DFT results

At the r²SCAN+rVV10 level, the reaction SiCl3* + H* → SiCl2* + HCl(g) (elimination from an adsorbed fragment; the group's Cl leaves with the other site's H) at neighbouring atoms of two dimers in one row (Si-SiCl3 and Si-H) on otherwise hydrogen-terminated Si(001) 2x1 surface (2.36 nm² cell) shows a zero-point energy correction to the activation energy of -0.13 eV.
According to r²SCAN+rVV10, the etch step *Ti + *NH2 + HBr(g) → *Ti-Br + NH3(g) (HBr turning NH2 into NH3; once the site has reacted with 2 HBr) on TiN (100) surface, no adsorbates (1.16 nm² cell) has a zero-point energy correction to the activation barrier, measured from the initial state of the path of 0.01 eV, a zero-point contribution to the energy of the transition state above the separated reactants of 0.01 eV and a difference in zero-point vibrational energy between the separated products and the separated reactants of 0.07 eV.
At the r²SCAN+rVV10 level, the reaction SiH4(g) → SiH3* + H* (dissociative adsorption) at the two atoms of one dimer (bare Si and bare Si) on clean Si(001)-2×1, with one C atom in the nearest like top site that isn't bonded to the site (2.36 nm² cell) shows a zero-point energy correction to the activation energy from the adsorbed state of -0.01 eV, a zero-point vibrational contribution to the energy of the activated complex, relative to the separated reactants of 0.02 eV, a ΔE_ZPE of adsorption, prior to reaction of 0.04 eV and a zero-point energy correction to the reaction energy from the separated reactants to the product of 0.06 eV.
At the r²SCAN+rVV10 level, the reaction GeH4(g) + Cl* → H* + GeH3Cl(g) (exchange with a surface group; the two bonds swap partners) at a surface Ge atom next to Ge on Si(001) surface with a 2×1 surface unit cell and Cl termination (2.36 nm² cell) shows a zero-point energy correction to the activation energy from the adsorbed state of -0.01 eV, a zero-point vibrational contribution to the energy of the activated complex, relative to the separated reactants of 0.01 eV, a ΔE_ZPE of adsorption, prior to reaction of 0.02 eV and a zero-point vibrational contribution to the energy of reaction, from isolated reactants to isolated products of 0.03 eV.
According to r²SCAN+rVV10, the reaction O-SiH(NMe2)2* + H2O → O-SiH(NMe2)(OH)* + HNMe2 (co-reactant's ligand exchange; following O-H* + SiH(NMe2)3 → O-SiH(NMe2)2* + HNMe2; the grafted Si is bonded to one O of the surface) on α-cristobalite SiO2(101) with 4.9 single silanols per nm² (1.63 nm² cell) has a zero-point energy correction to the activation energy from the adsorbed state of -0.04 eV, a zero-point vibrational contribution to the energy of the activated complex, relative to the separated reactants of 0.09 eV and a ΔE_ZPE of adsorption, prior to reaction of 0.13 eV.
According to r²SCAN+rVV10, the etch step *Hf + *OH + HI(g) → *Hf-I + H2O(g) (HI turning OH into H2O) on hydroxylated monoclinic HfO2(001), with 7.6 bridging OH per nm² (1.06 nm² cell) has a zero-point correction to the activation barrier from the adsorbed state of -0.01 eV, a zero-point contribution to the energy of the transition state above the separated reactants of 0.03 eV, a zero-point vibrational energy correction to the adsorption energy before reaction of 0.04 eV and a difference in zero-point vibrational energy between the separated products and the separated reactants of 0.06 eV.
According to r²SCAN+rVV10, the reaction MoO2Cl* → MoO2* + Cl* (further dissociation; following MoO2Cl2 → MoO2Cl* + Cl*; the grafted Mo is bonded to two O of the surface) on bare wurtzite ZnO(10-10) (1.34 nm² cell) has a zero-point energy correction to the activation energy of -0.01 eV and a ZPE correction to the reaction energy of -0.01 eV.
At the r²SCAN+rVV10 level, the reaction GeH2* → GeH* + H* (decomposition of an adsorbed fragment; the group's H moves to a surface Ge atom that is two bonds from its site) bridging the two atoms of one dimer (Ge and Ge) on clean Ge(001)-(2×1) apart from the reaction site (2.56 nm² cell) shows a zero-point energy correction to the activation energy of -0.11 eV and a ZPE correction to the reaction energy of -0.01 eV.
At the r²SCAN+rVV10 level, the reaction OH* + aniline → NHPh* + H2O (surface group's replacement) on hydroxylated α-Al2O3 substrate, (0001) face, bridging OH site density 15.3 nm⁻² (1.37 nm² cell) shows a zero-point energy correction to the activation energy from the adsorbed state of -0.15 eV, a zero-point vibrational contribution to the energy of the activated complex, relative to the separated reactants of -0.13 eV and a ΔE_ZPE of adsorption, prior to reaction of 0.02 eV.
According to r²SCAN+rVV10, the reaction N-H* + MgCp2 → N-Mg(C5H5)* + CpH (first ligand exchange) on β-Si3N4(0001) substrate with reactive-site densities of 6.0 NH2/nm² and 6.0 NH/nm² (1.50 nm² cell) has a zero-point energy correction to the activation energy from the adsorbed state of -0.11 eV, a zero-point vibrational contribution to the energy of the activated complex, relative to the separated reactants of -0.11 eV, a ΔE_ZPE of adsorption, prior to reaction of 0.00 eV and a zero-point vibrational contribution to the energy of reaction, from isolated reactants to isolated products of -0.06 eV.